SrAgSi3 (space group I4mm)
functional: rSCAN
remark: doubtful: it includes the strain energy of another functional's geometry
ΔHf: -0.17 eV/atom

Mg2CdZnSe4 (space group P3m1, #156)
functional: PBEsol
remark: doubtful
total (electronic + ionic) dielectric constant: 8.9

HfPtSSe3 (space group P3m1, #156), at 6 GPa
functional: rVV10
remark: without LO-TO splitting
highest optical phonon frequency at Γ: 300 cm⁻¹

KMgZnBO3Cl2 (space group R3, #146)
functional: MS-B86bl
conduction-band effective mass: 0.56 m0